First-principles data

Within DFT (r2SCAN), Ag3Bi3NpS8 in R-3m is found to have an n-type DOS effective mass of 0.46 m_e, an effective density of states for electrons at T = 300 K of 7.7e+18 cm⁻³, an E(next same-spin CB) − E(lowest CB) of 0.13 eV, an energy separation to the opposite-spin conduction band minimum of 0.09 eV, a m_h* of 0.34 m_e and a hole density-of-states effective mass of 0.60 m_e.